Computed values

With sX-LDA, we obtain for the (010) surface plane of Cd4Se2Te3Zn (space group Imm2) (4.4 Å thin film) a calculated energy band gap of 2.22 eV.
With PET-MAD-S 1.6 (machine-learned potential), we obtain for the (001) surface plane of IrSiSr (space group P213) (6.4 Å thin film) a γ_surf of 1.30 J m⁻².
Calculations on Ge_As in As2MgPd7Te2 (space group I4/mmm) (1/4 substitution) with DFT (r2SCAN) yield an a-axis length of 3.945 Å, a lattice parameter c of 29.35 Å, an average distance from the dopant site to its 5 nearest neighbors of 2.450 Å and a change in average atomic volume of 0.075 %.
With HLE17, we obtain for Ag2BeSiTe4 (space group I-4) a direction-averaged hole mass m_h (harmonic mean) of 0.361 mₑ and a median ħω of optical transitions of 4.562 eV.
With vdW-DF-C09, we obtain for CaCuPdZn (space group R3m) (remark: doubtful: it includes the strain energy of another functional's geometry) an E_form of -0.36 eV/atom.
With PET-OMat-S (machine-learned potential), we obtain for AgCd2Cu3Ge2S4Se4 (space group C2) a transverse elastic wave velocity in the polycrystal of 2.049 km/s and a Debye temperature from elastic constants of 241.5 K.
Calculations on V_Be⁰ (site 1 of 2) in Be2Ru (space group P63/mmc) (supercell of 36 atoms, under beryllium-rich conditions) with PET-OMat-S (machine-learned potential) yield an E_form of 1.83 eV.
With hybrid DFT (HSE06), we obtain for Ge3HfN8Si2 (space group C2/m) a calculated width of the largest electronic gap close to E_F of 2.428 eV and a calculated HOMO-LUMO energy gap ΔE_HL of 2.428 eV.
With r2SCAN+D3(BJ)-ATM, we obtain for Hg substituting for Tl in TlGaF6 (space group R-3) (1 in 4) a net magnetic moment of the simulation cell (spin only) of 1 μ_B and a largest atomic spin magnetic moment of 0.307 μ_B.
Calculations on the (110) surface plane of GePd2Sc2 (space group C2/c) (9.5 Å thin film) with hybrid DFT (HSE06) yield a calculated energy band gap of 0.00 eV.
Calculations on a (010)-cut slab of Mo2Nb3W (~8 Å thick ({100} of the parent tetragonal lattice), outermost Mo replaced by Ta) with DFT-PBEsol yield an electronic DOS in a window of about ±0.2 eV centered on the Fermi energy of 1.034 states/eV per atom.
Calculations on Sc_Co⁰ in CoO6Sc2Sn (space group R3) (40-atom supercell) with DFT-PBEsol yield a net magnetic moment of the simulation cell (spin only) of 8 μ_B and a largest atomic spin magnetic moment of 2.324 μ_B.